Ta5P3 [Pnma]; r2SCAN; formation energy per atom: -0.84 eV atom⁻¹
Sr2RuCu3Ge4 [P-4m2]; r2SCAN; formation energy per atom: -0.37 eV atom⁻¹
Cs2PrBiS4 [P2/m]; r2SCAN+rVV10; formation energy per atom: -1.53 eV atom⁻¹
Pt6Ga2B [Fm-3m]; r2SCAN; formation energy per atom: -0.37 eV atom⁻¹
Ta4Ni3S16 [C2/m]; r2SCAN+rVV10; formation energy per atom: -0.78 eV atom⁻¹
AuGaSe2 [Cc]; r2SCAN+rVV10; formation energy per atom: -0.41 eV atom⁻¹
LaPd3P2 [C2/m]; r2SCAN; formation energy per atom: -1.00 eV atom⁻¹
Tm2S2ICl [Pmm2]; r2SCAN+rVV10; formation energy per atom: -2.31 eV atom⁻¹
ScPdGe [Pnma]; r2SCAN; formation energy per atom: -0.96 eV atom⁻¹
Pd6In2P [P-62m]; r2SCAN; formation energy per atom: -0.55 eV atom⁻¹
YHfZn2 [P4/mmm]; r2SCAN; formation energy per atom: -0.28 eV atom⁻¹
CuAl2Cl8 [P21/c]; r2SCAN+U+rVV10; formation energy per atom: -1.46 eV atom⁻¹
Ni2PtCu2Zn2 [C2/m]; r2SCAN; formation energy per atom: -0.17 eV atom⁻¹
CsKSnF6 [P312]; r2SCAN; formation energy per atom: -2.96 eV atom⁻¹
La2Au15Sn2 [R-3m]; r2SCAN; formation energy per atom: -0.33 eV atom⁻¹
PaNpVO6 [P-31c]; r2SCAN+U; formation energy per atom: -3.36 eV atom⁻¹